Simulation summary

At the DFT (PBE) level, MoN₅Ta₂W₂ [P3m1, #156] (+2.4% (0001) biaxial strain) (remark: doubtful: the k-mesh, or the interpolation on it, may be too coarse) shows a density of states within about 0.2 eV of the Fermi level of 0.418 states/eV per atom.
According to DFT-LDA, a 2D sheet of ordered Sn₀.₅Ge₀.₅Se (ε_biax = +3% in plane) has a theoretical band gap of 0.98 eV.
At the WC level, AlInO₃ [P6₃/mmc, #194] shows a theoretical smallest direct gap of 2.609 eV.
According to DFT (PBE), CaCu₃O₁₂Sn₄ [Im3̄, #204] (lattice parameters set to CaCu₃Ru₄O₁₂ values) has a magnetic moment of 0.15 μB per atom.
At the BLYP level, ordered Mg₀.₅Zn₀.₅In₂O₄ [F4̄3m, #216] shows an electron effective mass of 0.18 electron masses.
According to DFT (PBEsol), LaP₂Pd₂ [I4/mmm, #139] (+3.6% (001) biaxial strain) has a strain normal to the (001) plane of -3.665 %.
According to DFT (PBEsol), Si₄Ti₂VZr [Pmmm, #47] (at 5 GPa) has a longest distance from Ti to its first shell of neighbours of 2.907 Å and a change in volume of -3.217 %.
According to DFT-LDA, PtPdSi2 [Pmn21] (-1.6% biaxial strain in the (001) plane) has a lattice constant a of 3.471 Å, a lattice constant b of 5.453 Å, a lattice constant c of 6.055 Å, a density of 10.37 g/cm³, a mean distance to the nearest neighbour of 2.406 Å and a shortest distance from Pt to its first shell of neighbours of 2.411 Å.
According to PBE+U, Ba₂NiO₆Te [R3̄m, #166] has a magnetic moment of 0.00 μB per atom.
At the SevenNet-l3i5 (machine-learned potential) level, C₂CuInO₆ [R3̄, #148] shows a lowest optical phonon at the zone centre (negative if imaginary) of 71.92 cm⁻¹.
According to HSEsol, Ge₂InSbTe₅ [P3m1, #156] has a theoretical smallest direct gap of 0.815 eV.
At the DFT (PBEsol) level, ordered Ge₀.₅Si₀.₅O₂ [I4̄, #82] (uniaxially strained by +2% along [001]) shows a mean transverse strain of -0.830 %.
According to PBE0, cubic diamond (carbon) (at 6 GPa) has a theoretical band gap of 6.54 eV. Measurements on C (diamond II, Fd-3m) at ambient pressure find a band gap of 5.47 eV.
At the PET-OMat-S (machine-learned potential) level, MoO₈Ta₂Ti [Imm2, #44] (remark: without LO-TO splitting) shows a highest zone-center phonon of 757 cm⁻¹.
At the PET-OMat-S (machine-learned potential) level, Ag₅AuIn₂ [C222, #21] (uniaxially strained by +1.6% along [010]) shows a volume of 19.1 Å³ per atom.
At the RPBE level, CdMnTe₂ [Cm, #8] ([100]–[010] shear strain: +2.25%) shows a magnetic moment of 0.00 μB per atom.